Calculated properties

formula  symmetry  case  theory  remark  result
tetragonal rutile stannic oxide  -  gallium-on-tin substitution, in the growth environment that most promotes this defect  r²SCAN with HSE06 band edges  further charges may be stable  formation energy with Fermi level in mid gap 1.63 eV
α-quartz silicon dioxide  -  magnesium-on-silicon substitution complexed with an interstitial sodium atom  r²SCAN  the host may rearrange around Mg_Si–Na_i(+2); the host may rearrange around Mg_Si–Na_i(+1)  transition level above valence band (+2/+1) -0.25 eV
pyrochlore Lu₂Ru₂O₇  -  neutral vacancy on the oxygen sublattice, 48f site at (0.41, 0.12, 0.12), O-rich conditions  r²SCAN  -  formation energy 3.9 eV
YMg₅Rh(010)  Cmcm  terminated by a half layer of Mg, with 2 Mg and Y beneath  r²SCAN  -  outer atoms move out from slab middle (Mg) -0.09 Å